crystal & space group & case & method & remark & result & experimental value \\
\hline
Na2CdZn3AlGaTe8 & P1 & - & MACE-MPA-0 (machine-learned potential) & - & polycrystalline shear modulus in the Voigt-Reuss-Hill approximation 11.09 GPa; isotropic Young's modulus in the Voigt–Reuss–Hill (VRH) scheme 29.61 GPa; ν (Hill average) 0.335; longitudinal wave velocity of the polycrystalline aggregate 3.130 km/s; polycrystalline shear wave velocity 1.558 km/s; Debye temperature (elastic) 161.5 K & - \\
LaCuAs (lanthanum copper arsenide) & P63/mmc & - & DFT-HSE06 & - & calculated band gap 0.00 eV & - \\
rock-salt lead telluride & Fm-3m & under uniaxial strain of +2.4% in the [111] direction & GFN1-xTB (tight binding) & - & lowest optical phonon frequency at Γ (imaginary shown as negative) -46.35 cm-1 & - \\
Ba2InPO6 & Fm-3m & - & LAK & - & effective mass of electrons 0.22 m_0 & - \\
LiNbO3-type zinc metastannate & - & +1% (11-20) biaxial strain & DFT-r2SCAN & - & E_strain 2.123 meV atom⁻¹; mean in-plane stress σ_∥ (positive = tensile) 2.992 GPa & - \\
cooperite (platinum(II) sulfide) & - & under uniaxial strain of -0.5% in the [100] direction & DFT-HSE06 & - & calculated direct gap E_g,dir 1.795 eV; E_strain 0.248 meV atom⁻¹; uniaxial tensile stress (negative in compression) -0.852 GPa & PtS (tetragonal, B17, P42/mmc): band gap = 0.64 eV (polycrystal, thermal gap, p-type) \\
RbAu2PSe4 & I222 & - & r2SCAN-L & - & ΔE_f -0.41 eV atom⁻¹ & - \\
Rh2CoAl3 intermetallic & P4/mmm & - & MS0 & - & D(E) averaged from about 0.2 eV below to about 0.2 eV above E_F 0.222 states/eV per atom; spin polarization P close to the Fermi level 38.04 %; max. atomic spin moment m_s 0.800 μ_B & - \\
LaAuS2 & P21/m & +2.4% uniaxial strain along [100] & PET-OMat-S (machine-learned potential) & doubtful & E_strain 2.273 meV atom⁻¹; uniaxial tensile stress (negative in compression) 0.958 GPa & - \\
Na2LiAg2AuC6 & C2 & - & PET-OMat-S+D3(BJ) (machine-learned potential) & - & polycrystalline shear modulus in the Voigt-Reuss-Hill approximation 16.35 GPa; isotropic Young's modulus in the Voigt–Reuss–Hill (VRH) scheme 42.15 GPa; maximum zone-centre vibrational frequency of the computational cell 1989 cm-1; ΔE_mix vs. R32 Na2LiAg3C6 and R32 Na2LiAu3C6 -1.341 meV atom⁻¹; ν (Hill average) 0.289; longitudinal wave velocity of the polycrystalline aggregate 3.759 km/s & - \\
barium orthogermanate & Fddd & - & SCAN+rVV10 & - & calculated band gap 4.13 eV & - \\
La4Ni2Zn2BC & I4/mmm & - & DFT-PBEsol & - & D(E) averaged from about 0.2 eV below to about 0.2 eV above E_F 0.754 states/eV per atom & - \\
Cd3ZnS3Te & R3m & - & LC-ωPBE & - & calculated band gap 6.49 eV & - \\
Nb8AsP7 & Cmm2 & 12 GPa & DFT-HSE06 & doubtful & calculated direct gap E_g,dir 0.254 eV & - \\
strontium orthosilicate & I4/mmm & - & LAK & - & V/N 12.3 A^3/atom & - \\
Ti6Zn2AlIn3 & I4mm & - & r2SCAN+D3(BJ)+SOC & - & V/N 16.9 A^3/atom & - \\
Rb2CuBi intermetallic & Cmcm & - & r2SCAN+SOC & - & harmonic mean of the directional hole effective masses 0.933 m_0 & - \\
MgBeSi2As4 & I-4 & - & DFT-r2SCAN & - & effective mass of electrons 0.38 m_0 & - \\
CsKBr2 (cesium potassium bromide) & R-3m & 1 GPa & DFT-HSE06 & without LO-TO splitting & top zone-centre optical mode 124 cm-1 & - \\
cubic zinc peroxide & - & +1% (001) biaxial strain & AM05 & - & lowest optical phonon frequency at Γ (imaginary shown as negative) 112.9 cm-1 & - \\
Nb2NiAl3 intermetallic & R-3m & - & DFT-r2SCAN & - & ρ 6.079 g/cm³; avg. NN distance r_NN 2.592 Å; lattice parameter a 5.113 Å; unit-cell edge length c 11.78 Å; average distance from the Nb site to its 16 nearest neighbors 2.972 Å & - \\
LiAgGa2S4 (lithium silver gallium sulfide) & I-42m & - & PET-OMat-S (machine-learned potential) & - & K_0 52 GPa & - \\
Be2Zn2Te3Se & Pm & - & DFT-r2SCAN & - & V/N 24.0 A^3/atom & - \\
rutile MgF2 & P42/mnm & +1.5% shear strain between [001] and [110] & DFT-PBEsol & - & avg. NN distance r_NN 1.984 Å; shortest F–X distance (X in the first shell) 1.984 Å; distance from fluorine to the furthest atom in its first coordination sphere 2.005 Å & - \\
LiNbOsPb intermetallic & F-43m & - & DFT (LDA) & - & K_0 178 GPa & - \\
VWS2Se2 & Cm & - & DFT-HSE06 & - & D(E) averaged from about 0.2 eV below to about 0.2 eV above E_F 0.336 states/eV per atom & - \\
SrCdO2 & Pnma & - & r2SCAN+D3(BJ)-ATM & - & harmonic mean of the directional hole effective masses 1.461 m_0 & - \\
Sr2LaTaO6 (strontium lanthanum tantalum oxide) & R-3 & - & DFT-r2SCAN & - & lowest optical phonon frequency at Γ (imaginary shown as negative) 73.06 cm-1 & - \\
Cs2KAuF6 (cesium potassium gold fluoride) & Fm-3m & with the lattice vectors of Cs2KCuF6 & MACE-MPA-0 (machine-learned potential) & without LO-TO splitting & top zone-centre optical mode 512 cm-1 & - \\
ferroelectric orthorhombic hafnium oxide & - & sheared by +1.2% between the [100] and [010] axes & DFT-r2SCAN & - & E_strain 0.688 meV atom⁻¹; shear stress 1.648 GPa & - \\
Cr2MoVN4 (chromium molybdenum vanadium nitride) & P3m1 & - & DFT-r2SCAN & - & calculated band gap 0.00 eV & - \\
MgFe2O3 (magnesium iron oxide) & Immm & - & DFT (LDA) & - & D(E) averaged from about 0.4 eV below to about 0.4 eV above E_F 0.417 states/eV per atom; spin polarization P close to the Fermi level -95.14 %; max. atomic spin moment m_s 3.667 μ_B & - \\